Simulation summary

[rev-vdW-DF2] CF3CHO on Rh(100): longest carbon-fluorine bond length in the adsorbate = 1.36 Å
[B3LYP-D4/C-PCM] third transition state in the aqueous cleavage of the Si-Ge bond of Si(GeH3)(OH)2-GeH3 (a cluster model of SiGe) by water, 6 further explicit waters, in pure water, associative path; at this point: H transfer: length of the Si–Ge bond to the leaving group = 4.693 Å, absolute value of the imaginary frequency = 639 cm^-1
[PBE0-D3(BJ)//ωB97X-D3(BJ)] vapor-phase conversion of PtF6 and SiCl4 into PtClF5 and SiCl3F by exchange of ligands (remark: not checked against measurements; strong spin-orbit coupling is left out): ΔH of reaction at 298 K = -126.7 kJ/mol
[DFT (LDA)] layered hexagonal (held flat) Al0.75Sc0.25N with P on 2.08% of the anion sites, zero stress, one Al36Sc12PN47 special quasirandom structure (SQS) (remark: the same calculation in HSE06 missed its lab check): calculated band gap (counting any defect levels) = 1.4 eV
[r²SCAN ΔSCF on r²SCAN+rVV10 geometries] bare Ru(0001) slab, C atom (bonded to H, 2 C and Hf; one of 5 alike) of intact adsorbed HfCp2Cl2, surface concentration Γ = 0.99 nm⁻² (remark: its lab check passed, but had no case like this; partly dissociated, with a bond stretched by over 18%): binding energy of the C 1s photoemission line (zero at the Fermi level, calibrated using one measured line) = 284.45 eV
[hybrid DFT (HSE06)] 2H-molybdenum disulfide, H–Se complex (H_i–Se_S), 2H polytype, at the measured lattice, charge +1, C3v symmetry, local vibrational mode: the 2nd highest of 2, a bend or wag of H across its bond to S, 2-fold degenerate: mode frequency (harmonic) = 574 cm^-1
[PBEsol ΔSCF on r²SCAN+rVV10 geometries] bare Cu(111), I atom (in BI; bonded to B) of reacted BI3 (split into BI (on Cu) and 2 × I (on Cu)), coverage 1.14 per nm² (remark: its lab check passed, but had no case like this; other products may be lower): binding energy of the I 3d5/2 photoemission line (zero at the Fermi level, calibrated using one measured line) = 619.65 eV
[DD-r²SCAN] β-Si3N4 (P63/m), O on N's site next to a vacancy of N, on the N site with 3 Si neighbours at a mean 1.73 Å and the N site with 3 Si neighbours at a mean 1.74 Å, net spin 0 μB at charge +2 and 1 μB at charge +1, in a metastable form at charge +1 (remark: one charge is never the lowest (negative U); the pair isn't bound at some charges): mass-weighted lattice relaxation ΔQ between the +2 and +1 charge states = 1.88 amu^½ Å, largest atom displacement on changing charge state, +2/+1 = 0.18 Å
[DFT (r2SCAN)] β-Ga2O3 (C2/m), Ge on Ga's site next to In on Ga's site, charge +1, on the Ga site with 4 O at 1.84 to 1.87 Å and the Ga site with 6 O at 1.94 to 2.07 Å: Bader charge of one O atom 0.9 Å from the defect center = -1.30 e, avg. Bader charge (2 O sites, 2.3 Å from defect center) = -1.29 e, Bader charge of one O atom 2.4 Å from the defect center = -1.30 e, Bader charge of one Ga atom 2.8 Å from the defect center (lower value of the 2 types at that distance) = 1.92 e, q_Bader(Ga) for one atom 2.8 Å from the defect center (higher of 2 distinct values at this distance) = 2.00 e, Bader charge of one O atom 2.9 Å from the defect center = -1.29 e
[PBE0-D3(BJ)/SMD//B3LYP-D4] the aqueous oxidation of the Si-Si bond of SiH2F-SiH3 (a cluster model of silicon) by peracetic acid with HF, 3 further explicit waters, etchant at 1 mol/L, its parts already together, multistep oxidation (remark: this method missed its lab check): Gibbs free energy barrier at 25 °C (largest rise from the reactants or any preceding minimum) = 62.7 kJ/mol, log₁₀(k_TST/s⁻¹) per bond (25 °C, [preassociated etchant] = 1 M) = 1.8
[rev-vdW-DF2] reaction AlH2Cl* → AlHCl* + H* on Al-terminated D023-ZrAl3(110) (remark: this method puts whole depositions too far uphill): ΔE_rxn (species adsorbed separately) = 0.18 eV
[ωB97M-V/SMD//B3LYP-D4 with no outer waters] aqueous [Zr(C2H3O2)2(OH)3]⁻, distorted pentagonal bipyramidal, singlet, ligand bound by 4 carboxyl O; ligand, in any protonation state: acetate: lowest Zr–O(carboxyl) Wiberg bond index = 0.29, highest Zr–O(carboxyl) Wiberg bond order = 0.34, smallest Zr–O(hydroxide) Wiberg bond index (WBI) = 0.76, largest Wiberg index between zirconium and any coordinated OH⁻ = 0.80
[HISS + transition-state theory with a kT/h prefactor] a Ga dangling bond (backed by three N) near the interface of SiO2 on the polar faces of GaN, 0.7 Å into the GaN from interface 1, the Ga face, (0001), of GaN against SiO2, total charge 0, reaction: among the atoms of Ga-Cl + H2O, a step that breaks Ga-O, Ga-O and Ga-Cl and forms Ga-Cl, Ga-O and Ga-O (remark: one path at one site in one model; a more direct path may be much lower; not checked against measurements): log₁₀ of the forward reaction rate constant, s⁻¹, at 125 °C = -4.4, log₁₀ of the forward reaction rate constant, s⁻¹, at 400 °C = 2.9, log10 of the reverse rate in s⁻¹ at 125 °C = -9.7, log10 of the reverse rate in s⁻¹ at 400 °C = -0.3
[DD-PBE0] H_i in a-Sn-Zn-O (Sn:Zn = 1:2), model 5 (154 atoms/cell), Fermi level at E_C, reservoir ½H2 (remark: a learned potential made the glass; not checked against measurements; includes a lasting rearrangement of the glass): formation energy E_f at the most favorable site for OH with two neighboring trapped electrons at charge -1 = -1.26 eV
[PBEsol on HSE06 geometries] ferroelectric orthorhombic hafnium oxide, Zr–F complex (Zr_Hf–F_O), charge 0, spin 1/2, on the O site with 3 Hf at a mean 2.10 Å, about C1 symmetry, nucleus: F with 1 Zr at 2.21 Å, 2 Hf at 2.24 to 2.26 Å and 1 O at 2.45 Å, part of the defect, 2.21 Å from the atom with the most spin (remark: the electron may be partly the host's own): N↑ − N↓ in the atom's Voronoi cell = 0.016 electrons
[PBEsol ΔSCF on r²SCAN+rVV10 geometries] dimerized Si(100) (2×1) with a monolayer of F, one on each dimer atom, C atom (in C4F5; bonded to 2 F and C; C-F 1.30 to 1.31 Å, C-C 1.34 Å) of reacted hexafluorobutadiene (split into C4F5 (on Si) and F (on Si)), surface concentration Γ = 0.85 nm⁻² (remark: not checked against measurements; other products may be lower; less sure, as electrons probably drifted into a level that the hole pulls down): C 1s core-electron binding energy shift (ΔCEBE) relative to C bound to 2 F and C in an isolated C4F6 molecule = -0.91 eV
[r²SCAN on HSE06 geometries] alpha-alumina, Ru dopant on an Al site, charge +2, spin 3/2, about C3 symmetry, nucleus: O with 4 Al at 1.85 to 2.00 Å, 3.48 Å from the atom with the most spin, mean of 3 alike: ¹⁷O quadrupolar coupling constant C_Q = 2.14 MHz, N↑ − N↓ in the atom's Voronoi cell = 0.007 electrons
[hybrid DFT (HSE06)] aluminum on the silicon site near the interface of SiO2 on polar-face Al0.25Ga0.75N, amorphous SiO2 on Al0.25Ga0.75N(000-1) (N face), interface no. 2, 5.7 Å from the interface into the SiO2, site with 4 O nearest neighbours (remark: one site in one model; this method missed its lab check): defect effective U parameter centered on charge state 0 = 0.23 eV
[ωB97X-D3(BJ)] reactant complex of the gas-phase ligand exchange Ni(EtCp)2 + AlCl3 → Ni(EtCp)Cl + Al(EtCp)Cl2, triplet multiplicity: Ni-C internuclear distance for the bond broken in going from reactants to products = 2.20 Å, MBO(Ni–C) for the bond broken during the reaction = 1.61, Al-Cl internuclear distance for the bond broken in going from reactants to products = 2.11 Å, MBO(Al–Cl) for the bond broken during the reaction = 1.15, nickel–chlorine distance for the bond that the reaction forms = 5.09 Å, Mayer bond order for the nickel–chlorine bond established in the course of the reaction = 0.00
[RPBE//r²SCAN+rVV10] bulk solid NiF2 (P42/mnm), etch reaction NiF2(s) + 2 CH3OH(g) → Ni(OCH3)2(g) + 2 HF(g) (remark: only r2SCAN+rVV10 has a lab check's verdict): overall reaction energy per removed atom = 1.71 eV
[hybrid DFT (HSE06)] H_i in a-Sn-Zn-O (Sn:Zn = 1:1), site average (remark: a learned potential made the glass; not checked against measurements; in r2SCAN it would probably ionise first at some sites): lowest elementary-step migration energy of metal-bound H to another metal, charge -1 = 0.96 eV
[r²SCAN+rVV10] In+La co-substituted AlN in the zinc blende structure (cation site fractions: In 16.7%, La 16.7%), zero stress, one Al32In8La8N48 special quasirandom structure (SQS) (remark: not checked against measurements; sensitive to the k-mesh or electronic state): ΔE relative to wurtzite = 30.2 meV per formula unit
[r²SCAN+rVV10 on rev-vdW-DF2 geometries] bare Ta(110), ordered monolayer of the thiol C12H23F3S (R-SH → RS* + ½ H2, R = 12,12,12-trifluorododecyl), 3.26 molecules per nm², 1 per cell (remark: not checked against measurements): energy change per molecule on reaction of the gas with the uncoated surface (negative if energy is released) = -4.32 eV, WF of the uncoated surface = 5.00 eV
[DD-RSH-CAM] 1T-HfS2 (P-3m1), B on S's site: shortest B–Hf separation, defect charge -2 = 2.23 Å, off-center distance of the B dopant, charge state -2 = 0.25 Å, shortest B–Hf separation, defect charge -3 = 2.21 Å, off-center distance of the B dopant, charge state -3 = 0.24 Å
[LAK ΔSCF on r²SCAN geometries] amorphous Ga-Zn-O with Ga:Zn = 5:1, O atom (of a hydroxyl; neighbours Ga at 1.92 Å (which has 4 O), Ga at 1.95 Å (5 O); H at 0.993 Å; 0.99 Å from the defect) at interstitial H (charge +1; as a hydroxyl; nearest metals Ga at 2.3 Å, Ga at 2.4 Å, Ga at 2.7 Å, Ga at 2.9 Å and Ga at 3.0 Å) (remark: a learned potential made the glass; without the cell's charged background, about 0.2 eV higher per unit of positive charge): O 1s core-level binding energy shift relative to the O average in the defect-free film = 1.42 eV
[r²SCAN+rVV10] H-covered GaN(000-1), reaction CH3(g) + H* → CH4(g) (abstraction by a radical) at a surface N atom, H on three top atoms in four, 1.05 nm² cell (remark: this method missed its lab check on barriers): ΔE‡ (from the adsorbed state) = 0.48 eV, E_TS relative to separated reactants = 0.26 eV, backward barrier from the adsorbed products = 0.41 eV
[hybrid DFT (HSE06)] monoclinic zirconia, Se dopant on an O site, Wyckoff position 4e, coordinated by 3 Zr and 1 O at an average distance of 2.21 Å (remark: a further charge may be stable; a charge may not be stable): lowest stable defect charge state = -2 e
[LAK on r²SCAN geometries] amorphous Ga-Zn oxide (Ga:Zn = 1:1), Ga atom (bonded to 5 O; to 4 O without the defect; 3.89 Å from the defect) at an O vacancy holding two H (charge +2; as one H on metal and a hydroxyl; the missing O was bonded to 2 Ga and 1 Zn; nearest metals Ga at 1.9 Å, Ga at 1.9 Å, Ga at 3.5 Å, Zn at 3.8 Å and Ga at 3.8 Å) (remark: such values missed their lab check; a learned potential made the glass; includes a lasting rearrangement of the glass): C_Q (e²qQ/h) of ⁷¹Ga = 25.8 MHz
[PBEsol on HSE06 geometries] magnesium oxide (Fm-3m), vacancy–Sc complex (Va_O–Sc_Mg), charge 0, spin 1/2, about C2v symmetry, nucleus: Sc with 5 O at 2.13 to 2.25 Å, part of the defect and with the most spin (remark: not checked against measurements): eQV_zz/h at the ⁴⁵Sc nucleus = 6.52 MHz
[LAK on r²SCAN geometries] amorphous In-Zn-O with In:Zn = 2:1, O atom (bonded to 2 In and 1 Zn; 3.59 Å from the defect) at an O vacancy with one H 4.4 Å away (charge -1; as H on metal; the missing O was bonded to 2 In and 2 Zn; the metals nearest to the vacant site are In at 1.8 Å, In at 2.0 Å, Zn at 2.2 Å, Zn at 3.2 Å and In at 3.5 Å) (remark: such values missed their lab check; a learned potential made the glass; the structure isn't a minimum in HSE06; it may ionize in a larger cell; metals trap two of the electrons, and in HSE06 such forms are almost never as stable as charge +1): ¹⁷O quadrupolar coupling constant C_Q = 4.73 MHz
[rev-vdW-DF2//r²SCAN+rVV10] initially unpassivated iridium (100) surface with oxygen adsorbed to an areal density of 27.2 atoms/nm², removal of one surface atom as IrO3(g), surface unit cell of 1.18 nm² (remark: not checked against measurements; a rebuilt layer, which a real surface needn't reach; an upper bound): removal energy at the easiest site found, with any ligands taken from the surface = 5.25 eV
[LAK] La on Ta's site in a stack of amorphous SiO2 between TaN(001) electrodes with 4.0 more O per nm², in the electrode's outer plane at interface 1, at a site bonded to 5 N + 1 O, 8.0×10¹³ per cm² (remark: one site in one model; includes another atom's leaving its site): QTAIM atomic charge of La = 2.01 e